Relaxed structures from a DFT study of interstitial H at the threading edge (a-type) dislocation in AlN (P63mc)

They can include metastable forms and reference structures, such as a clean host or a free molecule. Learned potentials proposed many of the starting structures, and made any amorphous part.

The defect in the dipole's cell (Al340HN340, charge -3), relaxed in r2SCAN:
681
Lattice="26.4386 0 -0.0002 1.6211 26.9622 -0.0001 0 0 9.9566" pbc="T T T"
Al 19.856 21.919 0.005
N 8.998 9.05 1.828
N 22.228 16.203 1.828
N 25.125 16.353 1.844
N 23.63 18.914 1.779
N 21.019 19.187 1.825
N 18.041 19.381 1.85
N 24.211 21.791 1.842
N 19.862 21.995 1.808
N 22.172 0.121 1.895
N 18.899 0.171 1.898
N 25.485 0.244 1.893
N 2.37 0.422 1.894
N 15.559 0.383 1.9
N 5.681 0.597 1.898
N 12.241 0.582 1.9
N 8.961 0.674 1.901
N 20.558 2.802 1.896
N 23.789 2.809 1.895
N 0.627 2.922 1.897
N 17.312 2.893 1.9
N 3.943 3.096 1.899
N 14.002 3.085 1.903
N 7.3 3.305 1.903
N 10.647 3.306 1.905
N 19.004 5.509 1.896
N 22.179 5.464 1.894
N 25.363 5.502 1.895
N 2.152 5.629 1.901
N 15.799 5.635 1.903
N 5.448 5.846 1.909
N 12.511 5.862 1.913
N 8.977 6.244 1.938
N 20.663 8.179 1.886
N 23.724 8.166 1.885
N 17.624 8.283 1.888
N 26.779 8.251 1.887
N 3.345 8.436 1.885
N 14.64 8.469 1.887
N 6.226 8.726 1.863
N 11.771 8.751 1.864
N 22.203 10.871 1.873
N 25.19 10.913 1.876
N 19.225 10.957 1.876
N 1.702 11.086 1.88
N 16.291 11.149 1.881
N 4.606 11.342 1.878
N 13.388 11.376 1.877
N 7.499 11.6 1.865
N 10.493 11.61 1.865
N 20.736 13.611 1.859
N 23.692 13.569 1.858
N 26.618 13.734 1.869
N 17.831 13.839 1.872
N 3.081 13.991 1.878
N 14.915 14.042 1.876
N 6.004 14.21 1.876
N 11.988 14.231 1.876
N 8.995 14.291 1.875
N 19.367 16.524 1.855
N 1.562 16.647 1.871
N 16.438 16.719 1.869
N 4.497 16.852 1.877
N 13.492 16.885 1.877
N 7.486 16.961 1.88
N 10.498 16.971 1.88
N 26.408 19.294 1.855
N 2.914 19.491 1.873
N 15.059 19.539 1.874
N 5.929 19.614 1.881
N 12.032 19.639 1.882
N 8.98 19.665 1.884
N 27.468 22.043 1.874
N 16.778 22.148 1.872
N 4.219 22.207 1.884
N 7.382 22.307 1.888
N 10.526 22.331 1.889
N 13.658 22.275 1.885
N 22.151 24.361 1.895
N 25.547 24.515 1.886
N 2.441 24.72 1.887
N 18.702 24.662 1.898
N 15.406 24.847 1.892
N 5.716 24.882 1.891
N 8.952 24.973 1.894
N 12.169 24.962 1.894
Al 22.209 17.952 2.436
Al 22.88 20.486 2.44
Al 25.927 21.043 2.448
Al 23.891 23.559 2.448
Al 22.166 1.923 2.473
Al 18.923 1.968 2.476
Al 25.443 2.033 2.474
Al 2.315 2.206 2.477
Al 15.624 2.162 2.481
Al 5.651 2.393 2.478
Al 12.297 2.374 2.481
Al 8.975 2.48 2.479
Al 20.58 4.596 2.479
Al 23.774 4.604 2.478
Al 0.561 4.709 2.481
Al 17.378 4.686 2.482
Al 3.836 4.877 2.484
Al 14.119 4.868 2.487
Al 7.198 5.089 2.505
Al 10.763 5.09 2.507
Al 19.11 7.306 2.483
Al 22.188 7.26 2.481
Al 25.275 7.298 2.483
Al 1.909 7.417 2.487
Al 16.063 7.429 2.487
Al 4.915 7.608 2.491
Al 13.077 7.625 2.491
Al 7.749 7.912 2.496
Al 10.259 7.932 2.502
Al 20.69 9.976 2.479
Al 23.705 9.961 2.479
Al 26.712 10.047 2.482
Al 17.703 10.085 2.482
Al 3.234 10.233 2.484
Al 14.765 10.274 2.482
Al 6.137 10.502 2.481
Al 11.866 10.527 2.482
Al 9 10.748 2.481
Al 22.2 12.662 2.47
Al 25.189 12.701 2.474
Al 19.229 12.756 2.473
Al 1.695 12.883 2.478
Al 16.318 12.962 2.476
Al 4.603 13.133 2.481
Al 13.402 13.17 2.48
Al 7.518 13.352 2.485
Al 10.482 13.363 2.485
Al 23.699 15.344 2.461
Al 20.717 15.401 2.461
Al 26.626 15.525 2.469
Al 17.855 15.662 2.469
Al 3.081 15.789 2.477
Al 14.931 15.846 2.476
Al 6.016 15.987 2.483
Al 11.983 16.01 2.482
Al 8.997 16.063 2.484
Al 25.086 18.131 2.451
Al 1.487 18.45 2.469
Al 19.485 18.382 2.466
Al 16.53 18.528 2.472
Al 4.447 18.64 2.477
Al 7.467 18.744 2.48
Al 13.536 18.676 2.477
Al 10.507 18.755 2.48
Al 18.354 21.168 2.455
Al 2.665 21.266 2.462
Al 15.211 21.328 2.472
Al 5.824 21.397 2.472
Al 12.09 21.426 2.475
Al 8.964 21.45 2.476
Al 20.325 23.603 2.473
Al 27.26 23.811 2.458
Al 17.022 23.905 2.465
Al 4.111 23.987 2.467
Al 7.353 24.093 2.473
Al 10.562 24.118 2.474
Al 13.772 24.057 2.471
Al 22.141 26.186 2.466
Al 25.468 26.304 2.464
Al 18.807 26.412 2.481
Al 2.362 26.499 2.469
Al 15.49 26.624 2.475
Al 5.677 26.669 2.472
Al 8.957 26.768 2.475
Al 12.21 26.754 2.475
N 7.715 7.829 4.349
N 9 10.717 4.338
N 20.701 15.349 4.337
N 23.701 15.32 4.336
N 22.151 17.945 4.296
N 25.103 18.093 4.317
N 19.395 18.255 4.337
N 23.081 20.564 4.259
N 18.202 21.161 4.333
N 18.918 2.002 4.388
N 22.172 1.955 4.385
N 25.451 2.067 4.384
N 2.321 2.24 4.386
N 15.62 2.193 4.391
N 5.656 2.424 4.392
N 12.286 2.409 4.395
N 8.973 2.507 4.394
N 20.582 4.612 4.384
N 23.777 4.622 4.383
N 0.561 4.731 4.384
N 17.379 4.704 4.387
N 3.834 4.902 4.389
N 14.119 4.89 4.394
N 7.213 5.124 4.398
N 10.741 5.126 4.401
N 19.115 7.301 4.376
N 22.19 7.258 4.375
N 25.274 7.297 4.375
N 1.898 7.412 4.374
N 16.075 7.417 4.376
N 4.885 7.586 4.369
N 13.107 7.597 4.371
N 10.288 7.838 4.351
N 23.709 9.947 4.367
N 20.688 9.957 4.367
N 26.72 10.031 4.369
N 17.695 10.061 4.37
N 3.243 10.212 4.371
N 14.757 10.247 4.372
N 6.142 10.473 4.362
N 11.86 10.494 4.362
N 22.201 12.634 4.355
N 19.213 12.718 4.359
N 25.201 12.679 4.359
N 1.715 12.857 4.366
N 16.295 12.923 4.367
N 4.621 13.107 4.368
N 13.383 13.141 4.368
N 7.527 13.329 4.36
N 10.473 13.339 4.36
N 26.648 15.494 4.353
N 17.82 15.6 4.358
N 3.1 15.763 4.366
N 14.905 15.814 4.365
N 6.027 15.968 4.367
N 8.995 16.048 4.367
N 11.967 15.989 4.367
N 1.502 18.424 4.357
N 16.485 18.496 4.361
N 4.456 18.626 4.369
N 7.467 18.736 4.372
N 10.497 18.746 4.373
N 13.511 18.66 4.369
N 26.007 21.062 4.363
N 2.69 21.272 4.373
N 15.162 21.331 4.373
N 5.83 21.402 4.377
N 12.071 21.43 4.377
N 8.959 21.455 4.378
N 23.916 23.618 4.373
N 20.371 23.669 4.38
N 27.276 23.851 4.375
N 4.119 24.013 4.379
N 17.001 23.952 4.381
N 7.354 24.112 4.382
N 10.556 24.136 4.383
N 13.758 24.082 4.383
N 22.147 26.237 4.388
N 18.807 26.444 4.391
N 25.48 26.351 4.38
N 2.373 26.539 4.381
N 5.684 26.701 4.385
N 15.477 26.665 4.388
N 8.957 26.793 4.387
N 12.202 26.782 4.388
Al 5.436 5.854 4.946
Al 12.532 5.864 4.947
Al 8.992 6.297 4.867
Al 22.197 16.251 4.933
Al 19.358 16.517 4.947
Al 23.553 18.933 4.906
Al 26.362 19.28 4.947
Al 18.077 19.387 4.938
Al 20.926 19.354 4.936
Al 24.23 21.78 4.924
Al 22.111 24.356 4.945
Al 25.525 24.532 4.949
Al 22.162 0.129 4.954
Al 18.891 0.17 4.958
Al 25.477 0.263 4.958
Al 2.366 0.446 4.962
Al 15.576 0.377 4.965
Al 5.683 0.616 4.963
Al 12.252 0.592 4.965
Al 8.968 0.686 4.963
Al 20.554 2.807 4.962
Al 23.785 2.821 4.961
Al 0.622 2.942 4.962
Al 17.314 2.901 4.963
Al 3.94 3.119 4.962
Al 14.012 3.096 4.964
Al 7.303 3.328 4.957
Al 10.653 3.323 4.959
Al 19.009 5.512 4.964
Al 22.177 5.47 4.964
Al 25.357 5.512 4.963
Al 2.14 5.64 4.961
Al 15.813 5.639 4.962
Al 20.663 8.178 4.967
Al 23.721 8.168 4.967
Al 26.773 8.25 4.969
Al 17.629 8.276 4.969
Al 3.338 8.425 4.971
Al 14.651 8.453 4.971
Al 6.229 8.694 4.963
Al 11.77 8.714 4.964
Al 8.999 8.993 4.951
Al 22.2 10.87 4.966
Al 25.19 10.912 4.967
Al 19.22 10.95 4.966
Al 1.708 11.075 4.969
Al 16.286 11.135 4.967
Al 4.616 11.324 4.969
Al 13.383 11.357 4.969
Al 7.511 11.574 4.969
Al 10.486 11.585 4.97
Al 20.727 13.612 4.959
Al 23.685 13.578 4.959
Al 26.622 13.728 4.964
Al 17.823 13.826 4.96
Al 3.09 13.976 4.967
Al 14.91 14.029 4.965
Al 6.016 14.194 4.971
Al 11.982 14.216 4.97
Al 8.998 14.279 4.97
Al 25.11 16.357 4.951
Al 1.557 16.635 4.959
Al 16.447 16.714 4.956
Al 4.499 16.84 4.969
Al 13.495 16.876 4.967
Al 7.489 16.953 4.971
Al 10.501 16.964 4.971
Al 2.892 19.481 4.965
Al 15.075 19.537 4.963
Al 5.922 19.61 4.97
Al 12.04 19.636 4.969
Al 8.981 19.663 4.971
Al 19.996 21.726 5.001
Al 16.801 22.146 4.963
Al 27.467 22.053 4.955
Al 4.213 22.216 4.963
Al 7.381 22.314 4.967
Al 10.532 22.335 4.968
Al 13.67 22.277 4.967
Al 18.758 24.595 4.966
Al 2.429 24.741 4.958
Al 5.713 24.899 4.963
Al 15.431 24.852 4.964
Al 8.956 24.986 4.965
Al 12.181 24.971 4.965
N 6.226 8.726 6.841
N 11.771 8.751 6.842
N 8.998 9.05 6.807
N 7.499 11.6 6.843
N 10.493 11.61 6.843
N 20.736 13.61 6.838
N 23.693 13.565 6.835
N 26.619 13.733 6.848
N 22.231 16.193 6.794
N 25.127 16.35 6.825
N 19.372 16.529 6.84
N 1.564 16.647 6.849
N 16.439 16.719 6.846
N 23.64 18.911 6.759
N 26.413 19.293 6.832
N 18.048 19.384 6.83
N 24.193 21.781 6.834
N 19.855 22.006 6.839
N 22.173 0.123 6.873
N 18.9 0.173 6.877
N 25.485 0.244 6.871
N 2.37 0.422 6.872
N 15.557 0.386 6.878
N 5.681 0.597 6.876
N 12.241 0.582 6.879
N 8.961 0.674 6.879
N 20.558 2.803 6.874
N 23.789 2.81 6.874
N 0.627 2.922 6.875
N 17.312 2.894 6.879
N 3.943 3.096 6.877
N 14.001 3.086 6.881
N 7.3 3.305 6.882
N 10.647 3.306 6.884
N 19.004 5.509 6.875
N 22.179 5.464 6.872
N 25.363 5.502 6.873
N 2.152 5.629 6.879
N 15.799 5.635 6.882
N 5.448 5.846 6.887
N 12.511 5.862 6.891
N 8.977 6.244 6.917
N 20.663 8.179 6.864
N 23.724 8.166 6.864
N 17.624 8.283 6.866
N 26.779 8.251 6.865
N 3.346 8.436 6.863
N 14.64 8.469 6.865
N 22.203 10.87 6.852
N 25.191 10.911 6.853
N 19.225 10.956 6.855
N 1.703 11.085 6.858
N 16.291 11.149 6.86
N 4.606 11.342 6.856
N 13.388 11.376 6.855
N 17.832 13.839 6.852
N 3.081 13.99 6.856
N 14.915 14.042 6.854
N 6.004 14.21 6.855
N 11.988 14.231 6.854
N 8.995 14.291 6.854
N 4.498 16.852 6.856
N 13.492 16.885 6.855
N 7.486 16.961 6.858
N 10.498 16.971 6.858
N 21.055 19.208 6.874
N 2.915 19.491 6.851
N 15.059 19.539 6.853
N 5.93 19.614 6.859
N 12.032 19.639 6.861
N 8.98 19.665 6.862
N 27.466 22.042 6.856
N 16.773 22.148 6.856
N 4.218 22.207 6.863
N 7.381 22.307 6.867
N 10.525 22.331 6.867
N 13.655 22.276 6.865
N 22.147 24.367 6.875
N 25.545 24.513 6.865
N 2.44 24.72 6.866
N 18.701 24.671 6.871
N 15.407 24.847 6.871
N 5.716 24.882 6.87
N 8.952 24.974 6.873
N 12.169 24.963 6.873
Al 22.201 12.661 7.447
Al 23.702 15.339 7.435
Al 20.721 15.4 7.436
Al 26.629 15.524 7.448
Al 17.857 15.664 7.443
Al 22.227 17.931 7.4
Al 25.093 18.13 7.426
Al 1.49 18.45 7.446
Al 19.503 18.392 7.425
Al 16.534 18.528 7.437
Al 22.819 20.459 7.412
Al 25.918 21.039 7.422
Al 18.348 21.174 7.42
Al 2.664 21.265 7.441
Al 15.206 21.328 7.445
Al 20.314 23.625 7.427
Al 23.882 23.555 7.423
Al 27.258 23.811 7.437
Al 17.027 23.907 7.437
Al 4.111 23.987 7.446
Al 13.773 24.058 7.449
Al 22.142 26.19 7.44
Al 25.467 26.303 7.442
Al 18.804 26.419 7.45
Al 2.362 26.498 7.448
Al 22.167 1.924 7.451
Al 18.923 1.971 7.453
Al 25.443 2.033 7.452
Al 2.315 2.206 7.455
Al 15.623 2.164 7.458
Al 5.651 2.393 7.457
Al 12.296 2.375 7.459
Al 8.975 2.48 7.458
Al 20.58 4.597 7.457
Al 23.774 4.604 7.457
Al 0.561 4.709 7.459
Al 17.378 4.687 7.46
Al 3.836 4.877 7.463
Al 14.118 4.869 7.465
Al 7.198 5.089 7.483
Al 10.763 5.09 7.485
Al 19.11 7.306 7.461
Al 22.188 7.26 7.459
Al 25.276 7.297 7.461
Al 1.909 7.417 7.465
Al 16.063 7.429 7.465
Al 4.915 7.608 7.469
Al 13.077 7.625 7.47
Al 7.749 7.912 7.474
Al 10.26 7.932 7.48
Al 20.69 9.976 7.457
Al 23.705 9.961 7.457
Al 26.712 10.046 7.46
Al 17.703 10.085 7.46
Al 3.235 10.233 7.462
Al 14.765 10.275 7.461
Al 6.137 10.502 7.46
Al 11.866 10.527 7.46
Al 9 10.748 7.459
Al 25.19 12.699 7.451
Al 19.229 12.755 7.451
Al 1.696 12.882 7.457
Al 16.318 12.962 7.454
Al 4.603 13.133 7.459
Al 13.403 13.17 7.458
Al 7.518 13.352 7.463
Al 10.482 13.363 7.463
Al 3.082 15.789 7.455
Al 14.932 15.846 7.452
Al 6.016 15.987 7.461
Al 11.983 16.01 7.46
Al 8.998 16.063 7.462
Al 4.448 18.64 7.455
Al 7.467 18.744 7.458
Al 13.536 18.676 7.454
Al 10.507 18.755 7.458
Al 5.823 21.397 7.45
Al 12.088 21.426 7.453
Al 8.963 21.45 7.454
Al 7.353 24.093 7.451
Al 10.562 24.118 7.452
Al 15.49 26.625 7.452
Al 5.677 26.669 7.451
Al 8.957 26.768 7.453
Al 12.21 26.754 7.453
N 4.885 7.585 9.347
N 13.107 7.598 9.349
N 7.715 7.829 9.328
N 10.288 7.838 9.33
N 23.71 9.946 9.345
N 20.688 9.957 9.346
N 26.721 10.03 9.347
N 17.695 10.061 9.348
N 3.243 10.211 9.349
N 6.143 10.473 9.34
N 11.86 10.494 9.341
N 9 10.717 9.316
N 22.201 12.632 9.333
N 19.212 12.719 9.337
N 25.205 12.675 9.336
N 1.716 12.856 9.344
N 16.296 12.925 9.345
N 4.621 13.107 9.346
N 13.383 13.141 9.346
N 7.527 13.329 9.338
N 10.472 13.339 9.338
N 20.702 15.348 9.315
N 23.71 15.307 9.312
N 26.65 15.494 9.331
N 17.82 15.607 9.333
N 3.101 15.763 9.344
N 14.904 15.813 9.343
N 6.027 15.968 9.345
N 8.995 16.048 9.345
N 11.966 15.989 9.345
N 22.196 17.897 9.268
N 25.109 18.095 9.294
N 19.403 18.275 9.316
N 1.504 18.424 9.335
N 16.483 18.491 9.332
N 4.457 18.626 9.347
N 13.51 18.659 9.347
N 23.029 20.56 9.252
H 20.69 20.67 9.338
N 25.992 21.057 9.337
N 18.222 21.15 9.324
N 15.169 21.327 9.349
N 23.908 23.618 9.349
N 18.919 2.005 9.366
N 22.172 1.956 9.363
N 25.451 2.066 9.362
N 2.321 2.24 9.364
N 15.618 2.198 9.369
N 5.656 2.423 9.371
N 12.286 2.409 9.374
N 8.973 2.507 9.373
N 20.583 4.613 9.362
N 23.777 4.622 9.361
N 0.561 4.73 9.362
N 17.379 4.705 9.366
N 3.834 4.902 9.368
N 14.119 4.891 9.372
N 7.213 5.124 9.376
N 10.741 5.126 9.379
N 19.115 7.301 9.354
N 22.19 7.259 9.353
N 25.274 7.297 9.353
N 1.898 7.411 9.352
N 16.075 7.417 9.354
N 14.757 10.247 9.35
N 7.467 18.736 9.351
N 10.497 18.746 9.351
N 2.686 21.271 9.351
N 5.829 21.402 9.356
N 12.074 21.429 9.356
N 8.959 21.455 9.357
N 20.355 23.697 9.353
N 27.273 23.849 9.353
N 4.118 24.012 9.358
N 17.005 23.951 9.358
N 7.354 24.112 9.36
N 10.557 24.135 9.361
N 13.759 24.08 9.361
N 22.145 26.24 9.365
N 25.478 26.35 9.358
N 2.372 26.538 9.359
N 18.804 26.458 9.366
N 5.683 26.7 9.364
N 15.478 26.665 9.367
N 8.957 26.793 9.366
N 12.203 26.782 9.366
Al 8.992 6.297 9.845
Al 22.163 0.13 9.933
Al 18.892 0.177 9.937
Al 25.477 0.263 9.936
Al 2.366 0.446 9.94
Al 15.572 0.386 9.945
Al 5.683 0.616 9.942
Al 12.252 0.593 9.943
Al 8.968 0.686 9.942
Al 20.555 2.809 9.941
Al 23.785 2.822 9.94
Al 0.622 2.942 9.941
Al 17.314 2.903 9.942
Al 3.94 3.119 9.941
Al 14.011 3.098 9.943
Al 7.303 3.327 9.936
Al 10.653 3.323 9.937
Al 19.009 5.513 9.943
Al 22.177 5.47 9.943
Al 25.357 5.512 9.942
Al 2.14 5.64 9.939
Al 15.813 5.64 9.94
Al 5.436 5.854 9.924
Al 12.532 5.864 9.925
Al 20.663 8.178 9.946
Al 23.721 8.167 9.945
Al 26.774 8.249 9.947
Al 17.629 8.276 9.947
Al 3.338 8.425 9.949
Al 14.651 8.454 9.949
Al 6.229 8.694 9.941
Al 11.77 8.715 9.942
Al 8.999 8.992 9.929
Al 22.2 10.869 9.944
Al 25.192 10.909 9.946
Al 19.219 10.95 9.945
Al 1.708 11.075 9.948
Al 16.286 11.136 9.945
Al 4.616 11.323 9.948
Al 13.382 11.357 9.947
Al 7.512 11.574 9.948
Al 10.486 11.585 9.948
Al 20.726 13.608 9.938
Al 23.689 13.569 9.939
Al 26.623 13.727 9.942
Al 17.823 13.828 9.938
Al 3.09 13.976 9.945
Al 14.909 14.028 9.944
Al 6.016 14.194 9.949
Al 11.981 14.216 9.948
Al 8.998 14.279 9.949
Al 22.21 16.217 9.926
Al 25.112 16.356 9.928
Al 19.356 16.511 9.924
Al 1.559 16.635 9.938
Al 16.441 16.71 9.937
Al 4.499 16.84 9.947
Al 13.493 16.875 9.946
Al 7.489 16.953 9.95
Al 10.501 16.964 9.949
Al 23.567 18.935 9.883
Al 20.958 19.147 9.925
Al 26.367 19.279 9.927
Al 18.049 19.371 9.927
Al 2.894 19.481 9.944
Al 15.072 19.533 9.942
Al 5.922 19.61 9.948
Al 12.04 19.635 9.948
Al 8.981 19.663 9.949
Al 24.214 21.775 9.888
Al 16.797 22.144 9.942
Al 27.459 22.05 9.93
Al 4.21 22.215 9.941
Al 7.381 22.314 9.945
Al 10.534 22.335 9.947
Al 13.673 22.276 9.945
Al 22.12 24.368 9.927
Al 25.523 24.53 9.926
Al 2.427 24.74 9.936
Al 5.712 24.899 9.942
Al 15.429 24.852 9.942
Al 8.957 24.985 9.944
Al 12.182 24.971 9.944
Al 18.738 24.635 9.951
